- rhombohedral Ga2Sn3 (R-3c, No. 167): r²SCAN interband part of Im ε(ω) at a photon energy of 3 eV 10, interband part of Im ε(ω) at a photon energy of 5 eV 2.5
- rhombohedral MgHfP2 (R-3m, No. 166): r²SCAN interband part of Im ε(ω) at a photon energy of 3 eV 5.9, interband part of Im ε(ω) at a photon energy of 5 eV 13
- orthorhombic ScIrGa2 (Cmcm, No. 63): r²SCAN interband part of Im ε(ω) at a photon energy of 3 eV 13, interband part of Im ε(ω) at a photon energy of 5 eV 8.9
- rhombohedral C (R-3m, No. 166): r2SCAN+rVV10 interband part of Im ε(ω) at a photon energy of 3 eV 5.1, interband part of Im ε(ω) at a photon energy of 5 eV 3.5
- tetragonal CaYAg2 (P4/mmm, No. 123): r²SCAN interband part of Im ε(ω) at a photon energy of 0.5 eV 58, interband part of Im ε(ω) at a photon energy of 0.75 eV 44, interband part of Im ε(ω) at a photon energy of 1 eV 13, interband part of Im ε(ω) at a photon energy of 1.25 eV 10, interband part of Im ε(ω) at a photon energy of 1.5 eV 6.5, interband part of Im ε(ω) at a photon energy of 2 eV 4.8
- tetragonal Ba2Au4ZnSn3 (P-4m2, No. 115): r²SCAN interband part of Im ε(ω) at a photon energy of 3 eV 9.1, interband part of Im ε(ω) at a photon energy of 5 eV 6.1
- Zr2NiPdAu2In2 (P-4m2): r²SCAN interband part of Im ε(ω) at a photon energy of 3 eV 15, interband part of Im ε(ω) at a photon energy of 5 eV 11
- orthorhombic Mg4In5Bi (Pmmm, No. 47): r²SCAN interband part of Im ε(ω) at a photon energy of 0.5 eV 184, interband part of Im ε(ω) at a photon energy of 0.75 eV 104, interband part of Im ε(ω) at a photon energy of 1 eV 64, interband part of Im ε(ω) at a photon energy of 1.25 eV 45, interband part of Im ε(ω) at a photon energy of 1.5 eV 34, interband part of Im ε(ω) at a photon energy of 2 eV 21
- SrAu (Cmcm): r²SCAN interband part of Im ε(ω) at a photon energy of 3 eV 6.8, interband part of Im ε(ω) at a photon energy of 5 eV 4.6
- orthorhombic LaNiGa2 (Cmmm, No. 65): r²SCAN interband part of Im ε(ω) at a photon energy of 0.5 eV 39, interband part of Im ε(ω) at a photon energy of 0.75 eV 34, interband part of Im ε(ω) at a photon energy of 1 eV 28, interband part of Im ε(ω) at a photon energy of 1.25 eV 21, interband part of Im ε(ω) at a photon energy of 1.5 eV 20, interband part of Im ε(ω) at a photon energy of 2 eV 15
- Ti2WRh9 (R3m): r²SCAN interband part of Im ε(ω) at a photon energy of 0.5 eV 83, interband part of Im ε(ω) at a photon energy of 0.75 eV 56, interband part of Im ε(ω) at a photon energy of 1 eV 49, interband part of Im ε(ω) at a photon energy of 1.25 eV 38, interband part of Im ε(ω) at a photon energy of 1.5 eV 36, interband part of Im ε(ω) at a photon energy of 2 eV 40
- orthorhombic Ca3Zn2Ge3 (Cmcm, No. 63): r²SCAN interband part of Im ε(ω) at a photon energy of 3 eV 20, interband part of Im ε(ω) at a photon energy of 5 eV 6.3
- cubic Sc4RhAl (F-43m, No. 216): r²SCAN interband part of Im ε(ω) at a photon energy of 0.5 eV 80, interband part of Im ε(ω) at a photon energy of 0.75 eV 47, interband part of Im ε(ω) at a photon energy of 1 eV 47, interband part of Im ε(ω) at a photon energy of 1.25 eV 34, interband part of Im ε(ω) at a photon energy of 1.5 eV 25, interband part of Im ε(ω) at a photon energy of 2 eV 21
- Ca2CuGe6 (Amm2): r²SCAN interband part of Im ε(ω) at a photon energy of 3 eV 13, interband part of Im ε(ω) at a photon energy of 5 eV 7.4
- tetragonal Ca2RhIr3Si4 (P-4m2, No. 115): r²SCAN interband part of Im ε(ω) at a photon energy of 3 eV 9.9, interband part of Im ε(ω) at a photon energy of 5 eV 5.5
- tetragonal Hf2TiInB (P4/mmm, No. 123): r²SCAN interband part of Im ε(ω) at a photon energy of 0.5 eV 58, interband part of Im ε(ω) at a photon energy of 0.75 eV 20, interband part of Im ε(ω) at a photon energy of 1 eV 9.2, interband part of Im ε(ω) at a photon energy of 1.25 eV 8.9, interband part of Im ε(ω) at a photon energy of 1.5 eV 13, interband part of Im ε(ω) at a photon energy of 2 eV 17
- monoclinic V2Ni4Pt3 (C2/m, No. 12): r²SCAN interband part of Im ε(ω) at a photon energy of 3 eV 19, interband part of Im ε(ω) at a photon energy of 5 eV 6.1
- cubic LaBi3 (Pm-3m, No. 221): r2SCAN+rVV10 interband part of Im ε(ω) at a photon energy of 3 eV 14, interband part of Im ε(ω) at a photon energy of 5 eV 5.9
- tetragonal Ti4NbRu5 (P4/mmm, No. 123): r²SCAN interband part of Im ε(ω) at a photon energy of 3 eV 29, interband part of Im ε(ω) at a photon energy of 5 eV 16
- MnFe3Co4 (P4/mmm): r²SCAN interband part of Im ε(ω) at a photon energy of 0.5 eV 15, interband part of Im ε(ω) at a photon energy of 0.75 eV 12, interband part of Im ε(ω) at a photon energy of 1 eV 15, interband part of Im ε(ω) at a photon energy of 1.25 eV 25, interband part of Im ε(ω) at a photon energy of 1.5 eV 30, interband part of Im ε(ω) at a photon energy of 2 eV 23
- cubic LaPd3S4 (Pm-3n, No. 223): r²SCAN interband part of Im ε(ω) at a photon energy of 3 eV 8.7, interband part of Im ε(ω) at a photon energy of 5 eV 6.9
- tetragonal YNi4Ge2 (P4_2/mnm, No. 136): r²SCAN interband part of Im ε(ω) at a photon energy of 3 eV 8.7, interband part of Im ε(ω) at a photon energy of 5 eV 7.3
- tetragonal CaCoGa6 (P4/mmm, No. 123): r²SCAN interband part of Im ε(ω) at a photon energy of 3 eV 20, interband part of Im ε(ω) at a photon energy of 5 eV 7.3
- orthorhombic Sr2RhPdSn4 (Amm2, No. 38): r²SCAN interband part of Im ε(ω) at a photon energy of 3 eV 12, interband part of Im ε(ω) at a photon energy of 5 eV 6.4
- cubic ScAg3 (Pm-3n, No. 223): r²SCAN interband part of Im ε(ω) at a photon energy of 3 eV 11, interband part of Im ε(ω) at a photon energy of 5 eV 6.1
- rhombohedral ordered ScGa0.25Al0.75 (R-3m, No. 166): r²SCAN interband part of Im ε(ω) at a photon energy of 0.5 eV 9.0, interband part of Im ε(ω) at a photon energy of 0.75 eV 14, interband part of Im ε(ω) at a photon energy of 1 eV 19, interband part of Im ε(ω) at a photon energy of 1.25 eV 24, interband part of Im ε(ω) at a photon energy of 1.5 eV 39, interband part of Im ε(ω) at a photon energy of 2 eV 29
- tetragonal Pd4CuSb2 (P4/mmm, No. 123): r²SCAN interband part of Im ε(ω) at a photon energy of 3 eV 8.0, interband part of Im ε(ω) at a photon energy of 5 eV 7.4
- FeCuZn2 (R-3m): r²SCAN interband part of Im ε(ω) at a photon energy of 0.5 eV 79, interband part of Im ε(ω) at a photon energy of 0.75 eV 59, interband part of Im ε(ω) at a photon energy of 1 eV 70, interband part of Im ε(ω) at a photon energy of 1.25 eV 45, interband part of Im ε(ω) at a photon energy of 1.5 eV 30, interband part of Im ε(ω) at a photon energy of 2 eV 15
- Mg2PdZn (Cmcm): r²SCAN interband part of Im ε(ω) at a photon energy of 3 eV 7.4, interband part of Im ε(ω) at a photon energy of 5 eV 3.4
- orthorhombic ScAlB4 (Cmmm, No. 65): r²SCAN interband part of Im ε(ω) at a photon energy of 0.5 eV 66, interband part of Im ε(ω) at a photon energy of 0.75 eV 33, interband part of Im ε(ω) at a photon energy of 1 eV 20, interband part of Im ε(ω) at a photon energy of 1.25 eV 15, interband part of Im ε(ω) at a photon energy of 1.5 eV 15, interband part of Im ε(ω) at a photon energy of 2 eV 12
- HfZn2Al5 (C2/m): r²SCAN interband part of Im ε(ω) at a photon energy of 0.5 eV 51, interband part of Im ε(ω) at a photon energy of 0.75 eV 50, interband part of Im ε(ω) at a photon energy of 1 eV 56, interband part of Im ε(ω) at a photon energy of 1.25 eV 51, interband part of Im ε(ω) at a photon energy of 1.5 eV 39, interband part of Im ε(ω) at a photon energy of 2 eV 38
- Ca2LaZn2In2 (R-3m): r²SCAN interband part of Im ε(ω) at a photon energy of 0.5 eV 29, interband part of Im ε(ω) at a photon energy of 0.75 eV 31, interband part of Im ε(ω) at a photon energy of 1 eV 27, interband part of Im ε(ω) at a photon energy of 1.25 eV 29, interband part of Im ε(ω) at a photon energy of 1.5 eV 27, interband part of Im ε(ω) at a photon energy of 2 eV 16